Computed values

With PET-OMat-S (machine-learned potential), we obtain for Ca2La4CoNi3 (Cm) (-1% biaxial strain in the (001) plane) a lowest optical phonon at the zone centre (negative if imaginary) of 51.82 cm⁻¹.
With PBEsol, we obtain for intermetallic Ba₂AuIn₃ (Cm) a lowest optical phonon at the zone centre (negative if imaginary) of 43.00 cm⁻¹.
Calculations on MoSiSb (P4/nmm) with PET-MAD-S 1.6 (machine-learned potential) yield a lowest optical phonon at the zone centre (negative if imaginary) of 105.5 cm⁻¹.
Calculations on AgZn₂InO₄ (silver zinc indium oxide) (I4̄2m) (-2% uniaxial strain along [110]) with PBEsol yield a lowest optical phonon at the zone centre (negative if imaginary) of 33.54 cm⁻¹.
Calculations on La₂AlGaO₆ (lanthanum aluminum gallium oxide) (R3̄) with HSE06 yield a lowest optical phonon at the zone centre (negative if imaginary) of 33.86 cm⁻¹.
Calculations on Ag₂AsGaO₄ (P3̄m1) (on the lattice of Ag2InGaO4) with MACE-MPA-0 (machine-learned potential) yield a lowest optical phonon at the zone centre (negative if imaginary) of -102.7 cm⁻¹.
With PBEsol, we obtain for Rb₂LiIrBr₆ (rubidium lithium iridium bromide) (P3̄m1) (-1.2% biaxial strain in the (11-20) plane) a lowest optical phonon at the zone centre (negative if imaginary) of 23.41 cm⁻¹, a mean electronic relative permittivity of 3.678 and a long-wavelength refractive index (mean over directions) of 1.918.
With HSE06, we obtain for strontium aluminosilicate (P3̄) a lowest optical phonon at the zone centre (negative if imaginary) of 106.9 cm⁻¹.
Calculations on Cu₂HgO₃ (copper mercury oxide) (R3̄m) with SevenNet-0 (machine-learned potential) yield a lowest optical phonon at the zone centre (negative if imaginary) of -154.9 cm⁻¹.
With Stillinger-Weber (force field), we obtain for HgZn₄Te₅ (mercury zinc telluride) (Imm2) a lowest optical phonon at the zone centre (negative if imaginary) of 40.22 cm⁻¹.
With CHGNet 0.3.0 (machine-learned potential), we obtain for copper(II) orthovanadate (P1̄) a lowest optical phonon at the zone centre (negative if imaginary) of 70.79 cm⁻¹.
With PBEsol, we obtain for In₄SbBi₃ (P4̄3m) a lowest optical phonon at the zone centre (negative if imaginary) of 21.61 cm⁻¹.
With MACE-MPA-0 (machine-learned potential), we obtain for InAl₄SbAs₄ (Imm2) a lowest optical phonon at the zone centre (negative if imaginary) of 52.14 cm⁻¹.
With PBEsol, we obtain for Al₃As₂Sb (I4̄m2) a lowest optical phonon at the zone centre (negative if imaginary) of 67.75 cm⁻¹.
Calculations on CdAlSiN₃ (P2₁) (+1.5% biaxial strain in the (100) plane) with PBEsol yield a lowest optical phonon at the zone centre (negative if imaginary) of 108.4 cm⁻¹.
With PET-MAD-S 1.6 (machine-learned potential), we obtain for LiAlSe2 (P-4m2) a lowest optical phonon at the zone centre (negative if imaginary) of 93.57 cm⁻¹.